Simulation summary

Bi6MgO4(PO4)4 (P-1); DFT-HSE06; volume: 14 Å³ per atom
bismuth aluminum tungsten selenide Bi<sub>3</sub>Al<sub>3</sub>W<sub>2</sub>Se<sub>13</sub> (P312, trigonal), non-spin-polarized; HSE06+D3; volume: 24 Å³ per atom
dysprosium yttrium nitride Dy<sub>3</sub>YN<sub>4</sub> (P6<sub>3</sub>/mmc, hexagonal); DFT-r2SCAN; volume: 17 Å³ per atom
Cu<sub>3</sub>Mg<sub>2</sub>SbO<sub>6</sub> (C2/m, monoclinic); r2SCAN+rVV10; volume: 12 Å³ per atom
K<sub>2</sub>W<sub>6</sub>Se<sub>3</sub>S<sub>3</sub> (P-3, trigonal); r2SCAN+rVV10; volume: 22 Å³ per atom
Cu3HgSe4 (P-43m); DFT-r2SCAN; volume: 22 Å³ per atom
Fe2PdAu (P4mm); DFT-r2SCAN; volume: 14 Å³ per atom
Ti<sub>16</sub>Ge<sub>8</sub>O<sub>47</sub>Se (P1, triclinic); DFT-HSE06; volume: 20 Å³ per atom
Hf7SnO16 (P2); DFT-r2SCAN; volume: 12 Å³ per atom
tungsten aluminum carbide WAl<sub>2</sub>C<sub>3</sub> (Cmc2<sub>1</sub>, orthorhombic); DFT-r2SCAN; volume: 12 Å³ per atom
Lu<sub>2</sub>V<sub>2</sub>Si<sub>3</sub>O<sub>12</sub> (I4<sub>1</sub>/acd, tetragonal); r2SCAN+U+rVV10; volume: 11 Å³ per atom
technetium carbide Tc<sub>3</sub>C<sub>2</sub> (P6<sub>3</sub>/mmc, hexagonal); DFT-r2SCAN; volume: 11 Å³ per atom